| Compound | Space group | Method | Result |
|---|---|---|---|
| BaScSe$_3$ | No. 12 | r2SCAN+rVV10 | shortest Se–Se bond length 2.43 Å; Sc–Se nearest-neighbor distance 2.53 Å; Ba–Se nearest-neighbor distance 3.17 Å |
| V$_4$CoPt$_5$ | No. 47 | r2SCAN meta-GGA | shortest Pt–Pt bond length 2.66 Å; V–Co nearest-neighbor distance 2.66 Å; shortest V–V bond length 2.70 Å |
| CsBaAcBr6 | P-31c | r2SCAN+rVV10 | Ac–Br nearest-neighbor distance 3.04 Å; Ba–Br nearest-neighbor distance 3.21 Å; Cs–Br nearest-neighbor distance 3.58 Å |
| InMoS2 | P63/mmc | r2SCAN+rVV10 | Mo–S nearest-neighbor distance 2.42 Å; shortest In–In bond length 3.18 Å |
| CaPu2Br6 | C2/m | r2SCAN+rVV10 | Ca–Br nearest-neighbor distance 2.88 Å; Pu–Br nearest-neighbor distance 2.98 Å |
| Y2Pd3AuGe4 | P-4m2 | r2SCAN meta-GGA | Pd–Ge nearest-neighbor distance 2.40 Å; Au–Ge nearest-neighbor distance 2.57 Å; Y–Ge nearest-neighbor distance 3.21 Å |
| Ag$_2$AsTeS$_4$ | No. 1 | r2SCAN+rVV10 | As–S nearest-neighbor distance 2.23 Å; Te–S nearest-neighbor distance 2.33 Å; Ag–S nearest-neighbor distance 2.48 Å |
| Ba2NiAu6Ge | R-3m | r2SCAN meta-GGA | Ni–Au nearest-neighbor distance 2.50 Å; Au–Ge nearest-neighbor distance 2.52 Å; Ba–Au nearest-neighbor distance 3.54 Å |
| Cs$_2$PbZn$_2$Se$_4$ | No. 12 | r2SCAN+rVV10 | Zn–Se nearest-neighbor distance 2.39 Å; Pb–Se nearest-neighbor distance 3.05 Å; Cs–Se nearest-neighbor distance 3.59 Å |
| Sr2CuReN4 | P21/m | r2SCAN meta-GGA | Re–N nearest-neighbor distance 1.79 Å; Cu–N nearest-neighbor distance 1.94 Å; Sr–N nearest-neighbor distance 2.60 Å |
| Bi$_6$Zn$_3$Fe$_4$O$_{24}$ | No. 2 | r2SCAN+U | Fe–O nearest-neighbor distance 1.84 Å; Zn–O nearest-neighbor distance 1.87 Å; Bi–O nearest-neighbor distance 2.00 Å |
| Ba3CoN3 | P63/m | r2SCAN meta-GGA | Co–N nearest-neighbor distance 1.79 Å; Ba–N nearest-neighbor distance 2.76 Å |
| ScZrB$_4$ | No. 191 | r2SCAN meta-GGA | shortest B–B bond length 1.82 Å; Sc–B nearest-neighbor distance 2.53 Å; Zr–B nearest-neighbor distance 2.55 Å |
| K$_3$Ca(PO$_4$)$_2$ | No. 12 | r2SCAN meta-GGA | P–O nearest-neighbor distance 1.54 Å; Ca–O nearest-neighbor distance 2.30 Å; K–O nearest-neighbor distance 2.60 Å |
| Na$_4$Ni$_5$(PO$_4$)$_2$(P$_2$O$_7$)$_2$ | No. 14 | r2SCAN+U | P–O nearest-neighbor distance 1.50 Å; Ni–O nearest-neighbor distance 2.01 Å; Na–O nearest-neighbor distance 2.27 Å |
| Rb$_2$KCl$_3$ | No. 71 | r2SCAN+rVV10 | K–Cl nearest-neighbor distance 3.14 Å; Rb–Cl nearest-neighbor distance 3.23 Å |
| La$_2$Ni$_4$AuSi$_3$ | No. 115 | r2SCAN meta-GGA | Ni–Si nearest-neighbor distance 2.33 Å; Ni–Au nearest-neighbor distance 2.51 Å; La–Ni nearest-neighbor distance 3.12 Å |
| KLiPO$_3$F·H$_2$O | No. 14 | r2SCAN meta-GGA | H–O nearest-neighbor distance 0.98 Å; P–O nearest-neighbor distance 1.51 Å; P–F nearest-neighbor distance 1.60 Å; Li–O nearest-neighbor distance 1.91 Å; K–F nearest-neighbor distance 2.72 Å |
| Zr$_2$Ni$_9$Ge | No. 123 | r2SCAN meta-GGA | Ni–Ge nearest-neighbor distance 2.48 Å; shortest Ni–Ni bond length 2.48 Å; Zr–Ni nearest-neighbor distance 2.60 Å |
| CdTh(AsO$_4$)$_2$ | No. 119 | r2SCAN meta-GGA | As–O nearest-neighbor distance 1.68 Å; Cd–O nearest-neighbor distance 2.35 Å; Th–O nearest-neighbor distance 2.35 Å |
| RbNa$_2$NbO$_4$ | No. 121 | r2SCAN meta-GGA | Nb–O nearest-neighbor distance 1.86 Å; Na–O nearest-neighbor distance 2.33 Å; Rb–O nearest-neighbor distance 2.87 Å |
| Ra$_4$PBr$_4$ | No. 12 | r2SCAN+rVV10 | Ra–P nearest-neighbor distance 3.24 Å; Ra–Br nearest-neighbor distance 3.37 Å |
| C$_{11}$H$_9$CuN$_2$O$_6$P | No. 2 | r2SCAN+rVV10 | Cu–O nearest-neighbor distance 1.92 Å |
| Sc5Ga3 | C2/m | r2SCAN meta-GGA | shortest Ga–Ga bond length 2.75 Å; Sc–Ga nearest-neighbor distance 2.80 Å |